With TPSS, we obtain for GeMo3Si5 (Cm) a density of states within about 0.2 eV of the Fermi energy of 0.090 states/eV per atom.
With optB88-vdW, we obtain for AgBr6Rb2Sc (Fm-3m) (+4.5% biaxial (111) strain at constant perpendicular cell length) (remark: doubtful) a harmonic mean of the directional hole effective masses of 1.574 m₀.
With GGA-PBE, we obtain for fcc platinum a density of states within about 0.2 eV of the Fermi energy of 1.887 states/eV per atom, an average Fermi velocity of 4.043 10⁵ m/s, a G_Hill of 54.85 GPa, an E_Hill of 153.3 GPa, an elastic constant C11 of 308.4 GPa and an elastic constant C12 of 220.7 GPa. Measurements on it find a shear modulus of 61 GPa (polycrystal, 291 K, pure, cast), a Young's modulus of 172 GPa (in tension), a C11 of 347 GPa (fcc) and a C12 of 251 GPa (fcc).
With r²SCAN, we obtain for O3Sn2Zn (C2/m) (biaxially strained by +2% in the (001) plane) (remark: doubtful) an E_strained − E_unstrained of 5.856 meV/atom.